Simulation summary

According to LDA, ZrOsP (space group P31m) (remark: doubtful: the average over energy may be far from the value at the Fermi level itself, and can even change the other way) has a mean density of states in a window of roughly ±0.4 eV centred on EF of 0.477 states/eV per atom.
According to PBEsol, the Fe_Cu defect in SnCu3 (space group #194) (1 in 18) has a mean density of states in a window of roughly ±0.4 eV centred on EF of 0.361 states/eV per atom, a spin polarisation of the electronic states near the Fermi level of -22.85 %, a net magnetic moment of the simulation cell (spin only) of 2.568 μB and a highest spin moment of any atom of 2.249 μB.
According to r2SCAN, the W_Mo defect (site 2 of 2) in IrMo3 (space group #131) (under -1.2% of biaxial strain in the (001) plane, 1 in 24) (remark: doubtful: the cells may differ in a second way, such as a distortion that only some of them made, so their differences needn't come from the stated change) has a mean density of states in a window of roughly ±0.4 eV centred on EF of 0.987 states/eV per atom.
At the PW91 level, the Pb_Sn defect in white tin (Sn) (6.25% Pb) shows a mean density of states in a window of roughly ±0.4 eV centred on EF of 0.533 states/eV per atom.
At the RPBE level, the Cl_B defect in MgBC (space group #187) (25% Cl) (remark: doubtful: the average over energy may be far from the value at the Fermi level itself, and can even change the other way) shows a mean density of states in a window of roughly ±0.4 eV centred on EF of 0.005 states/eV per atom.
At the PBEsol level, the Bi_Ge defect (next to 2 Ge, 2 Ni and 4 Pd) in NiPdGeSi (space group #6) (1 in 8) shows a mean density of states in a window of roughly ±0.4 eV centred on EF of 0.317 states/eV per atom.
At the WC level, Hf substituting for Sc in ScTiC2 (space group R-3m) (25% Hf) shows a mean density of states in a window of roughly ±0.4 eV centred on EF of 0.348 states/eV per atom.
At the PBEsol level, WReO6 (space group P4/mmm) shows a mean density of states in a window of roughly ±0.4 eV centred on EF of 0.168 states/eV per atom.
According to PBEsol, Se substituting for N in Ti2CN (space group R-3m) (25% Se) has a mean density of states in a window of roughly ±0.4 eV centred on EF of 0.357 states/eV per atom.
According to LDA, Al substituting for Ni in FePt2Ni (space group P4/mmm) (25% Al) has a mean density of states in a window of roughly ±0.4 eV centred on EF of 1.085 states/eV per atom, a spin polarisation of the electronic states near the Fermi level of -20.87 %, a net magnetic moment of the simulation cell (spin only) of 14.5 μB and a highest spin moment of any atom of 2.853 μB.
According to PBE, A15 SnNb3 (space group #223) (remark: doubtful) has a mean density of states in a window of roughly ±0.4 eV centred on EF of 1.054 states/eV per atom.
According to r2SCAN, MoHfS2Te2 (space group #156) has a mean density of states in a window of roughly ±0.4 eV centred on EF of 0.371 states/eV per atom.
At the PBEsol level, Ag2HfSc (space group #123) shows a mean density of states in a window of roughly ±0.4 eV centred on EF of 1.069 states/eV per atom.
According to r2SCAN, Ru (space group #225) has a mean density of states in a window of roughly ±0.4 eV centred on EF of 1.007 states/eV per atom.
At the LDA (VWN) level, Hf2NP (space group #166) shows a mean density of states in a window of roughly ±0.4 eV centred on EF of 0.267 states/eV per atom.
At the SCAN level, ZrHf5N6 (space group #10) shows a mean density of states in a window of roughly ±0.4 eV centred on EF of 0.290 states/eV per atom.
At the LDA level, the Bi_W defect (site 1 of 2) in MoW2NbS8 (space group #156) (1 in 6) (remark: doubtful) shows a mean density of states in a window of roughly ±0.4 eV centred on EF of 0.270 states/eV per atom.
At the r2SCAN level, the Va_Nb^0 defect in NbTaVC3 (space group #156) (24-atom cell) shows a mean density of states in a window of roughly ±0.4 eV centred on EF of 0.325 states/eV per atom.
According to r2SCAN, CuMn3As2 (space group #99) has a mean density of states in a window of roughly ±0.4 eV centred on EF of 0.403 states/eV per atom, a spin polarisation of the electronic states near the Fermi level of 17.15 % and a highest spin moment of any atom of 3.714 μB.
According to PBEsol, bcc Au has a mean density of states in a window of roughly ±0.4 eV centred on EF of 0.280 states/eV per atom.
At the BLYP level, the Vac_O^0 defect (next to 2 Ti) in RuTiSr2O6 (space group #123) (30-atom cell) shows a mean density of states in a window of roughly ±0.4 eV centred on EF of 0.327 states/eV per atom.
At the PBEsol level, the Bi_V defect in rutile VO2 (1 in 8) shows a mean density of states in a window of roughly ±0.4 eV centred on EF of 0.442 states/eV per atom, a spin polarisation of the electronic states near the Fermi level of 69.98 %, a net magnetic moment of the simulation cell (spin only) of 5.999 μB and a highest spin moment of any atom of 0.805 μB.
According to PBEsol, Ga substituting for Al in IrCuAl4 (space group I422) (1 in 16) has a mean density of states in a window of roughly ±0.4 eV centred on EF of 0.407 states/eV per atom.
According to LDA, a neutral Se interstitial in Zr2SeTe3 (space group P3m1) (24-atom cell) has a mean density of states in a window of roughly ±0.4 eV centred on EF of 0.457 states/eV per atom.